Simulation summary

TaWRuC (space group P$\bar{6}$m2) by PBEsol → bulk modulus B$_0$ 304 GPa
potassium fluoride (KF) (space group Fm$\bar{3}$m) by PBEsol+D3 (remark: doubtful) → reciprocal of the direction-averaged inverse hole effective mass 2.622 m_0
cesium hexachlorogermanate (Cs$_2$GeCl$_6$) (space group Fm$\bar{3}$m) by PBEsol → calculated min. direct gap 2.177 eV
TiWRhCu (space group P4mm) by PBEsol (remark: doubtful: the cell is unstable against strain in DFT) → C$_{11}$ 216.8 GPa, C$_{12}$ 262.6 GPa, C$_{13}$ 183.6 GPa, C$_{33}$ 293.8 GPa, C$_{44}$ 121.7 GPa